Calculated properties

Crystal  Method  Remark  Result
YAs on Cd2SeTe(001)  r²SCAN with HSE06 band edges  this method failed a lab check: a barrier's change between two contacts on one III–V crystal; this method failed a lab check: a barrier's change between two nitrides or other such compounds on Si or Ge  n-type SBH -0.03 eV; p-type SBH 1.13 eV
PrHg(111) with a Co2Si(001) overlayer  r²SCAN+rVV10  -  work of separation per unit area 2.64 J m⁻²; shortest nearest-neighbour distance across the interface 2.54 Å; contact potential 1.08 eV
Ir2Si on Si(110), with segregated Hf  r2SCAN  -  specific interface energy γ_i -0.84 J m⁻²
interface between WNi4 and ZnO(10-10)  r²SCAN with HSE06 band edges  this method failed its lab check  n-type SBH -0.01 eV; p-type SBH 2.51 eV
HfSiO4(110) grown on CrN(100)  r²SCAN+rVV10 with HSE06 band edges  -  VBO (HfSiO4 relative to CrN) -3.55 eV; CBO (HfSiO4 relative to CrN) 2.12 eV
interface of Y0.5Bi0.5InO3 with La0.5Y0.5ScO3, strained to Ba0.5Pb0.5TiO3 (001)  a dielectric-dependent hybrid + SOC  -  VBO (Y0.5Bi0.5InO3 relative to La0.5Y0.5ScO3) 0.764 eV; calculated band gap E_g of Y0.5Bi0.5InO3 4.197 eV; calculated band gap E_g of La0.5Y0.5ScO3 6.343 eV
interface of La0.5Y0.5InO3 with LaScO3, strained to LaScO3 (001)  a dielectric-dependent hybrid + SOC  -  VBO (La0.5Y0.5InO3 relative to LaScO3) 0.151 eV; calculated band gap E_g of La0.5Y0.5InO3 4.787 eV; calculated band gap E_g of LaScO3 6.168 eV
SnS2 on Mo0.75W0.25S2  HSE06 with r²SCAN's spin-orbit shift  -  calculated band gap E_g of Mo0.75W0.25S2 2.064 eV; calculated band gap E_g of SnS2 2.457 eV